face-centered cubic Pt
functional: r²SCAN+rVV10
spin moment of Pt: 0.00 μB